Simulation summary

Ca$_{2}$LuGeN [P4/mmm] by DFT (PBEsol) -> Debye temperature (elastic) 411.0 K
ZnGa2Se4 [P-42m] by hybrid DFT (HSE06) -> V/N 24.2 Å3/atom